Calculated properties

With DFT-r2SCAN, we obtain for Al2Ni2Si (P3m1, No. 156) a B0 of 162 GPa.